1. monoclinic HfO₂, Ta dopant on a Hf site next to a N interstitial defect (Ta(Hf)–Nᵢ): HSE06 (remark: Ta_Hf–N_i can rearrange into a lower defect) net spin moment (charge +4) 0 μB, net spin moment (charge +3) 1 μB, net spin moment (charge +2) 0 μB, net spin moment (charge 0) 0 μB, net spin moment (charge -3) 1 μB